DFT results

## Ti$_{3}$MoSi$_{3}$Ge [Pmm2]
DFT (PBEsol) results
density of states within about 0.2 eV of the Fermi level: 0.618 states/eV per atom